Compound & Space group & Case & Functional & Remark & Result \\
\hline
Si(110) surface with each topmost Si atom bonded to one H atom & - & etch step (*Si)Si(OH)3 + H2O(g) → *SiH + Si(OH)4(g) (H2O breaking the last Si-Si back bond; once the site has reacted with 2 H2O), simulation cell of 1.25 nm² & HSE06-D3(BJ)//r²SCAN+rVV10 with a CCSD(T) cluster correction & not checked against measurements & E$_{ads}$ of the reactant (negative if bound) -0.44 eV \\
amorphous In-Ga-Zn oxide (In:Ga:Zn = 3:2:1) & - & Ga atom (neighbours O at 1.85, 1.88 and 1.89 Å; H at 1.64 Å; nearest metal Zn at 3.03 Å; 1.64 Å from the defect) at an O vacancy holding one H (charge +1; as H on metal; the missing O was bonded to 1 Ga and 3 Zn; nearest metals Ga at 1.8 Å, Zn at 2.1 Å, Zn at 2.4 Å, Zn at 2.5 Å and In at 3.2 Å) & r²SCAN & not checked against measurements; a learned potential made the glass; without the cell's charged background, about 0.2 eV higher per unit of positive charge; with the core hole its sign may differ & initial-state contribution to the Ga 1s binding energy shift from the average over Ga atoms in the defect-free film 0.29 eV; initial-state Ga 1s core-level binding energy shift relative to the same atom in the defect-free structure 0.34 eV \\
protolysis AlH(CH$_{3}$)$_{2}$ + CH$_{3}$CH(CH$_{3}$)OH → AlH(CH$_{3}$CH(CH$_{3}$)O)(CH$_{3}$) + CH$_{4}$ (gas phase) & - & - & ωB97M-V//ωB97X-D3(BJ) & this method missed its lab check on activation energies & activation enthalpy at 298 K relative to the separated reactants on the singlet surface -24.4 kJ/mol \\
the reaction Ir(C2H4)2(Cp)* → Ir(C2H4)2* + (Cp)* on Ir(211) precovered with 5.5 H per nm² & - & 1.82 nm² cell & harmonic transition-state theory on rev-vdW-DF2 & this method missed its lab check on clean surfaces' barriers; the barrier may be far too high, as the path may not begin at the reactant's lowest pose; may be too fast, as any rise to the separated fragments isn't counted & log10 of the reactive sticking probability at 300 °C, assuming no blocking by the layer 0.0 \\
amorphous In-Ga-Zn-O (In:Ga:Zn = 3:1:1) & - & O atom (bonded to 3 In; 2.65 Å from the defect) at an O vacancy with one H 2.7 Å away (charge -1; as H on metal; the missing O was bonded to 4 In; the metals nearest to the vacant site are In at 1.9 Å, In at 2.3 Å, In at 2.6 Å, In at 2.7 Å and In at 2.8 Å) & r²SCAN & not checked against measurements; a learned potential made the glass; it may ionize in a larger cell; metals trap two of the electrons, and in HSE06 such forms are almost never as stable as charge +1; without the cell's charged background, about 0.2 eV higher per unit of positive charge; with the core hole its sign may differ & initial-state contribution to the O 1s binding energy shift from the average over O atoms in the defect-free film -0.47 eV; initial-state O 1s core-level binding energy shift relative to the same atom in the defect-free structure -0.28 eV \\
zincblende GaAs & - & point defect Ta$_{\mathrm{Ga}}$, total magnetic moment 0 μB for q = +2 and 1 μB for q = +1 & r²SCAN & from an extrapolated curve; such barriers missed their lab check, and real ones can be far lower & classical electron capture barrier at charge +2 from the configuration coordinate diagram 1.64 eV \\
α-Al2O3 & R-3c & Ca on Al's site next to interstitial H, charge +1, spin 1/2, about C1 symmetry, nucleus: O with 4 Al at 1.87 to 2.24 Å and 1 O at 2.10 Å, with the most spin & PBEsol on HSE06 geometries & - & ¹⁷O Fermi contact term -38.1 MHz; ¹⁷O dipolar hyperfine coupling T (A∥ = a$_{iso}$ + 2T) -71.7 MHz; ¹⁷O quadrupole coupling constant -6.72 MHz; N↑ − N↓ in the atom's Voronoi cell 0.445 electrons \\
amorphous In$_{2}$O$_{3}$ (a-In$_{2}$O$_{3}$) & - & O atom (bonded to 3 In; 3.75 Å from the defect) at interstitial H (charge -1; as a hydroxyl; nearest metals In at 2.5 Å, In at 2.6 Å, In at 2.6 Å, In at 2.7 Å and In at 3.0 Å) & r²SCAN & not checked against measurements; a learned potential made the glass; it may ionize in a larger cell; metals trap two of the electrons, and in HSE06 such forms are almost never as stable as charge +1; includes a lasting rearrangement of the glass; without the cell's charged background, about 0.2 eV higher per unit of positive charge; with the core hole its sign may differ & initial-state contribution to the O 1s binding energy shift from the average over O atoms in the defect-free film 0.01 eV; initial-state O 1s core-level binding energy shift relative to the same atom in the defect-free structure 0.09 eV \\
hydroxylated monoclinic ZrO$_{2}$($\bar{1}$11) surface (4.5 bridging OH/nm²) & - & Al atom (bonded to 3 Cl, and to 2 O of the surface) of intact adsorbed AlCl3, adsorbed at a surface density of 0.75 × 10¹⁴ per cm² & r²SCAN on r²SCAN+rVV10 geometries & a bond of the surface opens & Bader atomic charge q(Al) in the electronic ground state 2.45 e; final-state Bader charge of Al, including the core-hole charge 2.69 e; adsorbate's uptake of Bader electrons in response to core ionisation (overstates the charge transfer) 0.30 \\
anatase TiO2 with 1 Zn for Ti and 2 Ta for Ti in 16 formula units & - & lowest arrangement found, stress-free, space group P-4m2, the ideal anatase cell's axes a ≤ b, single domain at 0 K and fixed strain & r²SCAN+rVV10 with PBEsol's Born charges and ε∞ & this method missed its lab check & large-signal ε$_{r}$ (E ∥ b, ±1 MV/cm) 55.2; induced polarisation along the b axis at 1 MV/cm 4.80 μC/cm²; b-axis energy storage density (ESD) at 1 MV/cm 2.38 J/cm³ \\
HfO2 & Pca21 & Al on Hf's site next to Ta on Hf's site, charge +1, spin 1/2, about C1 symmetry, nucleus: Ta with 7 O at 1.93 to 2.26 Å, part of the defect, 4.19 Å from the atom with the most spin & HSE06 & transition-metal guests' couplings missed their lab check; the PAW potential made test molecules' isotropic parts too large; the electron may be partly the host's own; the isotropic part lacks core polarization; in a test radical the isotropic part was over 25% off the all-electron value & ¹⁸¹Ta principal hyperfine constant of smallest magnitude -0.33 MHz; ¹⁸¹Ta hyperfine matrix eigenvalue with the middle absolute value -0.52 MHz; ¹⁸¹Ta hyperfine tensor principal value of largest magnitude 0.53 MHz \\
BiSbTe3 & P2/m & Hf on Sb's site, an ordered alloy, with the pure elements as reservoirs & rev-vdW-DF2 with HSE06 band edges & an unsure finite-size correction; not checked against measurements & formation energy for E$_{F}$ in the middle of the band gap -1.53 eV; equilibrium charge state for a mid-gap Fermi level 1 e \\
the gas-phase protolysis HfF4 + CH3CH(CH3)OH → Hf(CH3CH(CH3)O)F3 + HF & - & - & CCSD(T)//ωB97X-D3(BJ) & the same calculation in ωB97M-V missed its lab check on transition metals' reaction enthalpies & enthalpy change of the reaction at 298 K 20.3 kJ/mol \\
reaction Rh(acac)(cod)(g) + 67/6 O3(g) → Rh(s) + 13 CO2(g) + 19/2 H2O(g) & - & acac: acetylacetonate, cod: 1,5-cyclooctadiene & CCSD(T) with measured sublimation enthalpies & - & reaction enthalpy at 298 K -91.07 eV \\
non-crystalline TiO$_{2}$ & - & reaction Ti-O + H2S → Ti-SH + H-O of one molecule with one Ti-O bond, attack on the Ti of an TiO6 unit at one 1.88 Å bond chosen for a low saddle point, leaving O shared by 3 Ti at 94° and 131° to that bond & transition-state theory on r²SCAN+rVV10 & not checked against measurements; a learned potential made the glass; other bonds change too; the attacked bond doesn't fully break; a higher saddle may lie on the way; no tunnelling or back reaction & log10 of the pre-exponential factor in s⁻¹ at 25 °C, including the zero-point contribution 14.4; log10 of the pre-exponential factor in s⁻¹ at 400 °C, including the zero-point contribution 13.6; log10 of the pre-exponential factor in s⁻¹ at 900 °C, including the zero-point contribution 13.4 \\
perovskite BaTiO3 with 1 Na for Ba and 1 F for O in 8 formula units & - & lowest arrangement found, stress-free, space group P1, pseudocubic axes a ≤ b ≤ c, single domain at 0 K and fixed strain & r²SCAN+rVV10 with PBEsol's Born charges and ε∞ & this method missed its lab check; functionals give different space groups; the cell is polar, so this may be a frozen ferroelectric's response; its force constants are noisier than usual & ΔP$_{a}$ at E = 1 MV/cm (softer polarity) 20.44 μC/cm²; energy storage density (ESD) at 1 MV/cm in the softer of the ±a directions 5.16 J/cm³ \\
Si2N2O & Cmc21 & C on N's site next to P on Si's site, in its lowest form at each charge & r²SCAN & its two charges lie on unlike sites or axes; not checked against measurements & ε(+/0) − E$_{v}$ 0.83 eV; ∂(ε(+1/0) − E$_{VBM}$)/∂P 12 meV/GPa; d(E$_{C}$ − E$_{T}$)/dp, +1/0 level 54 meV/GPa \\
amorphous gallium zinc oxide with an atomic Ga:Zn ratio of 1:1 & - & O atom (bonded to 2 Ga and 1 Zn; 3.83 Å from the defect) at interstitial H (charge -1; as H on metal; nearest metals Zn at 1.6 Å, Zn at 1.8 Å, Ga at 3.1 Å, Ga at 3.1 Å and Zn at 3.3 Å) & r²SCAN & not checked against measurements; a learned potential made the glass; usually not the lowest form at this charge; without the cell's charged background, about 0.2 eV higher per unit of positive charge; with the core hole its sign may differ & initial-state contribution to the O 1s binding energy shift from the average over O atoms in the defect-free film 0.34 eV; initial-state O 1s core-level binding energy shift relative to the same atom in the defect-free structure 0.07 eV \\
short-circuited Hf(0001)/Pca2_1-Hf$_{0.5}$Zr$_{0.5}$O$_{2}$(001)/Hf(0001) heterostructure & - & cation-ordered monodomain film of 8 cation layers, hcp Hf electrodes strained to the film lattice, sharp interfaces, P relative to cubic fluorite & r²SCAN+rVV10 & not checked against measurements; the electrode is strained by up to 5.1% & through-thickness electric field in the film (positive along P, negative against it) 3.2 MV/cm \\
alpha-quartz SiO$_{2}$ & - & Ge$_{\mathrm{Si}}$–F$_{\mathrm{O}}$, lowest formation energy configuration for each q & HSE06 & not checked against measurements & defect relaxation volume for q = 0 22.3 Å³ \\
CH$_{3}$CH(CH$_{2}$)CH$_{3}$ adsorbed on the Al/Ru-terminated RuAl(110) surface & - & - & RPBE//rev-vdW-DF2 & the same calculation in rev-vdW-DF2 missed its lab check & formation energy referenced to gas-phase CH$_{4}$ and H$_{2}$ 3.30 eV \\
[Sc(C$_{6}$H$_{5}$O$_{7}$)(H$_{2}$O)$_{4}$](aq) & - & pentagonal bipyramidal, singlet, ligand bound by 1 alcohol O and 2 carboxyl O, protonated at carboxyl O; ligand, in any protonation state: citrate & B3LYP-D4/C-PCM with 12 explicit outer waters & - & mean Sc–O(alcohol) bond length 2.074 angstrom; average Sc–O bond distance for coordinated carboxy groups 2.184 angstrom; mean Sc–O(water) bond distance 2.208 angstrom; n$_{HB}$ donated to outer-shell waters 7; no. of H-bonds accepted from outer H₂O 7 \\
hafnon (HfSiO$_{4}$) & - & La$_{\mathrm{Hf}}$–La$_{\mathrm{Hf}}$, charge 0, spin 1, about C1 symmetry, nucleus: O with 1 Si at 1.65 Å and 2 Hf at 2.17 to 2.29 Å, 2.26 Å from the atom with the most spin & HSE06 & the defect's images may have set the spin's place & l = 1 component of the spin population in the atom's PAW sphere 0.278 electrons \\
RuO$_{2}$(110) surface, no adsorbates or surface termination groups & - & reaction NH3 → NH2* + H* (dissociative adsorption), A = 1.18 nm² per surface cell & r²SCAN+rVV10 & this method missed its lab check on barriers; r2SCAN+rVV10's magnetism here may be an artefact & activation energy with respect to the adsorbed reactant 0.60 eV; TS energy vs. separated reactants -1.34 eV; barrier for the reverse reaction 0.05 eV \\
4H-SiC & P63mc & Ti on Si's site next to interstitial O, 4H polytype, charge -1, spin 1/2, on the quasi-cubic site of Si, about Cs symmetry, nucleus: Si with 4 C at 1.87 to 1.89 Å, 5.21 Å from the atom with the most spin & PBEsol on HSE06 geometries & this charge is never the stable one; sensitive to the k-mesh; rough, as it's sensitive to the k-mesh; the isotropic part lacks core polarization & ²⁹Si Fermi contact term -17.6 MHz; ²⁹Si anisotropic hyperfine parameter b (with A∥ = a + 2b) -0.66 MHz \\
α-quartz GeO$_{2}$ & P3$_{1}$21 & point defect Pd$_{\mathrm{Ge}}$ & r²SCAN & the spin is unsure & no. of unpaired e⁻ (charge -4) 0.0; μ_Pd in the PAW sphere at defect charge state q = +4 0.10 μ_B; μ_Pd in the PAW sphere at defect charge state q = +3 0.54 μ_B; μ_Pd in the PAW sphere at defect charge state q = +1 0.41 μ_B; μ_Pd in the PAW sphere at defect charge state q = 0 0.90 μ_B; μ_Pd in the PAW sphere at defect charge state q = -1 0.59 μ_B \\
amorphous indium gallium oxide with an atomic In:Ga ratio of 1:2 & - & 108 O atoms, pristine, quenched model 3 & LAK on r²SCAN geometries & such values missed their lab check; a learned potential made the glass & mean absolute C_Q(¹⁷O) (all sites) 4.04 MHz; site-averaged magnitude of the ¹⁷O NMR quadrupolar coupling C_Q (78 sites with 3 metal atoms in the first coordination shell) 4.68 MHz; site-averaged magnitude of the ¹⁷O NMR quadrupolar coupling C_Q (30 sites with 4 metal atoms in the first coordination shell) 2.38 MHz \\
the reaction Rh(CH2CHCH2)(CO)2* → Rh(CO)2* + CH2CHCH2* on Si-terminated MnP-type RhSi(011) (axes b < a < c) precovered with 3.8 CH2CHCH2 per nm² & - & 1.58 nm² cell & harmonic transition-state theory on r²SCAN+rVV10//rev-vdW-DF2 & the same calculation in rev-vdW-DF2 missed its lab check on clean surfaces' barriers; the layer has a lower arrangement that the search missed; the saddle has no imaginary mode on a rigid slab; the surface itself rearranges; any barrier to entering the layer is left out; may be too fast, as any rise to the separated fragments isn't counted & log10 of the reactive sticking probability at 300 °C, assuming no blocking by the layer 0.0 \\
wurtzite GaN & - & Be$_{\mathrm{i}}$–Fe$_{\mathrm{Ga}}$, lowest formation energy configuration for each q & HSE06 & not checked against measurements & CTL (+1/0) referenced to the valence band edge, cell volume changed hydrostatically by -1.5% 3.128 eV; CTL (+1/0) referenced to the valence band edge, cell volume changed hydrostatically by +1.5% 3.003 eV; defect level E(+1/0) − E$_{v}$, (001) biaxial strain of -2% 3.286 eV; defect level E(+1/0) − E$_{v}$, (001) biaxial strain of +2% 2.679 eV; defect level E(+1/0) − E$_{v}$ in the most stable orientation, uniaxially stressed along [100] to -1% strain 3.070 eV; defect level E(+1/0) − E$_{v}$ in the most stable orientation, uniaxially stressed along [100] to +1% strain 2.986 eV \\
HfZrO$_{4}$ & Pc & Ta$_{\mathrm{Hf}}$–La$_{\mathrm{Zr}}$, polar orthorhombic phase, Hf and Zr in alternate (001) planes, charge -1, spin 1/2, about C1 symmetry, nucleus: Hf with 7 O at 2.05 to 2.26 Å, 3.83 Å from the atom with the most spin & PBEsol on HSE06 geometries & - & N↑ − N↓ in the atom's Voronoi cell 0.005 electrons \\
amorphous In-Ga-Zn oxide (In:Ga:Zn = 1:1:2) & - & O atom (bonded to 3 In and 1 Zn; 3.50 Å from the defect) at an O vacancy with one H 4.8 Å away (charge -1; as H on metal; the missing O was bonded to 1 In and 2 Zn; the metals nearest to the vacant site are In at 1.4 Å, Zn at 2.0 Å, Zn at 2.5 Å, Zn at 3.1 Å and Zn at 3.3 Å) & r²SCAN & such values missed their lab check; a learned potential made the glass; metals trap two of the electrons, and in HSE06 such forms are almost never as stable as charge +1 & ¹⁷O QCC (C_Q) -2.27 MHz; asymmetry parameter of the nuclear quadrupole interaction 0.19 \\
gaseous Mo(OH)4 & - & name: tetrahydroxomolybdenum & G0W0@ωB97X-D3(BJ)//ωB97X-D3(BJ) & not checked against measurements & binding energy of the occupied level numbered 13 from the HOMO, degenerate sets counted once 30.1 eV; binding energy of the occupied level numbered 14 from the HOMO, degenerate sets counted once 30.5 eV \\